First-principles data

PET-MAD-S 1.6+D3(BJ) (machine-learned potential) gives RaMgPH (space group P3m1) (-0.5% biaxial strain in the (0001) plane) a volume of 23 Å3/atom.
DFT (r2SCAN) gives beta-diniobium carbide (space group P-31m, no. 162) a DOS within ~0.2 eV of E_F of 0.421 states/eV per atom.
DFT (PBEsol) predicts that In2GaAlN4 (space group I-4, no. 82) has a hole effective mass (harmonic mean over directions) of 0.325 m₀.
DFT (PBEsol) gives Sc3In3Al2N8 (space group P2/m, no. 10) a static dielectric constant ε_0 of 49.
DFT (r2SCAN) predicts that Al3Zn5P4 (space group Cm) (remark: doubtful) has an E_mix (ref. Al2P and Zn2P, both P-3m1) of 2.679 meV/atom.
PET-MAD-S 1.6 (machine-learned potential) predicts that Hf2MoAg (space group P4/mmm, no. 123) (remark: without LO-TO splitting) has a highest Γ-point phonon frequency of 212 cm^-1.
DFT (PBEsol) gives Hf2TaNbC4 (space group Cmmm) a formation energy of -0.8 eV atom⁻¹.
HSE12s predicts that Zr2Mg3Ge (space group Pmm2, no. 25) has a theoretical band gap E_g of 0.0 eV.
PET-OMat-S (machine-learned potential) predicts that ordered Sn0.25Ge0.75O (space group R3, no. 146) has a Γ-point frequency of the computational cell's topmost phonon branch of 454.5 cm^-1 and an E_mix (ref. SnO and GeO, both P213) of -9.865 meV/atom.
hybrid DFT (HSE06) gives Ru2CuAl3 (space group P4/mmm, no. 123) a volume of 13 Å3/atom.
DFT (PBEsol) gives Ba4Sb3AsO14 (space group C2/m, no. 12) a volume of 14 Å3/atom.
PET-OMAD-S (machine-learned potential) gives Mg2HfZr3In6 (space group I4mm) (at 4.5 GPa) a lowest optical phonon frequency at Γ (imaginary shown as negative) of 53.35 cm^-1.
DFT (PBEsol) predicts that GaAlS3 (space group Cc, no. 9) (ε = +1.5% along [001], all other strain components zero) has an elastic strain energy of 1.388 meV/atom and a σ_uniaxial (tensile > 0) of 1.376 GPa.
revPBE0 predicts that MnRe3Ga4Si4 (space group I4mm) has a theoretical smallest direct gap of 1.903 eV.
DFT (PBEsol) predicts that Sr2AgCd (space group Amm2, no. 38) (keeping the Sr2AgZn lattice) (remark: without LO-TO splitting) has a highest Γ-point phonon frequency of 140 cm^-1.
BEEF-vdW gives TaNi2Al (space group Fm-3m, no. 225) a DOS within ~0.2 eV of E_F of 0.591 states/eV per atom and a mean magnitude of the group velocity on the Fermi surface of 3.577 10⁵ m/s.
DFT (PBEsol) predicts that Mg3ZnO4 (space group P-6m2) (+1.5% biaxial strain in the (0001) plane, other dimensions held) has an elastic strain energy of 4.054 meV/atom and an average in-plane normal stress (+ tensile, − compressive) of 4.314 GPa.
LAK predicts that Sr2RuCdO6 (space group C2/m) has a DOS within ~0.4 eV of E_F of 0.360 states/eV per atom, a spin polarisation near the Fermi level of 94.56 % and a largest local magnetic moment (spin contribution) of 1.595 Bohr magnetons.
DFT (PBEsol) predicts that Mg2Zr2Al (space group I4/mmm, no. 139) has a C33 of 114.0 GPa, a C44 of 61.05 GPa, a Hill-averaged Poisson ratio of 0.267, an isotropic aggregate V_P of 5.410 km/s, a v_t (polycrystal) of 3.052 km/s and a Θ_D (elastic) of 368.5 K.
r²SCAN+D3(BJ) predicts that Hf2TiS2Se4 (space group P3m1, no. 156) ((0001) plane strained biaxially by -4.5%) has a lattice parameter a of 3.482 Å, a c of 18.48 Å, a ρ_calc of 6.720 g cm⁻³, a ⟨d_NN⟩ of 2.552 Å, a minimum first-shell coordination distance d_min of S of 2.508 Å and a longest S–neighbour distance in the first coordination sphere of 2.510 Å.
hybrid DFT (HSE06) gives YPd2Sn (space group Fm-3m, no. 225) (P = 5 GPa) (remark: without LO-TO splitting) a highest Γ-point phonon frequency of 183 cm^-1.
DFT (r2SCAN) gives Be4SO3 (space group Amm2, no. 38) ((001) plane strained biaxially by -1%) a longest Be–neighbour distance in the first coordination sphere of 1.782 Å and a lattice strain Δd/d_0 of the (001) planes of 0.541 %.
hybrid DFT (HSE06) gives NbPtSi (space group P63mc, no. 186) (keeping the HfPtSi lattice) a theoretical band gap E_g of 0.0 eV.
PET-OMat-S (machine-learned potential) gives LuTl2InCl6 (space group R3, no. 146) a bulk modulus of 15 GPa.
r²SCAN+SOC gives Sr6SeSTe4 (space group C2/m, no. 12) a volume of 35 Å3/atom.
DFT (r2SCAN) predicts that ordered Hf0.5Ti0.5N (space group Pmma, no. 51) has an electrical resistivity at 300 K of 28 μΩ cm.
LDA (VWN) predicts that Ti3PtN (space group Pm-3m, no. 221) has a DOS within ~0.2 eV of E_F of 0.804 states/eV per atom.
DD-r²SCANH predicts that MgCd2BiClI2 (space group Pm) has a theoretical smallest direct gap of 1.174 eV.
DFT (PBEsol) predicts that cadmium aluminum selenide (space group Cccm, no. 66) has a formation energy of -0.6 eV atom⁻¹.
DFT (PBEsol) gives beta-tin (space group I41/amd, no. 141) (ε = +1.5% along [100], all other strain components zero) (remark: without LO-TO splitting) a highest Γ-point phonon frequency of 128 cm^-1. In the lab, unstrained Sn (β-Sn, I41/amd) shows a highest zone-centre phonon of 132.5 cm⁻¹ (Γ5 mode, neutron scattering).
DFT (PBEsol) predicts that CaNi2AgZn2 (space group P-3m1, no. 164) has a lowest optical phonon frequency at Γ (imaginary shown as negative) of 87.59 cm^-1.
DFT (r2SCAN) predicts that Zr2AgGa (space group P4/mmm, no. 123) has a DOS within ~0.2 eV of E_F of 0.850 states/eV per atom, a mean magnitude of the group velocity on the Fermi surface of 3.835 10⁵ m/s, an orientationally averaged unscreened plasma frequency of 4.818 eV, an in-plane Drude plasma frequency of 5.423 eV, a direction-averaged ρλ of 10.08 10⁻¹⁶ Ω m² and a (ρλ)_ab of 7.681 10⁻¹⁶ Ω m².